1. YPdZn(101̄0) surface (space group P6̄2m), 6.2 Å film: r2SCAN+D3(BJ) specific surface energy 1.7 J m⁻²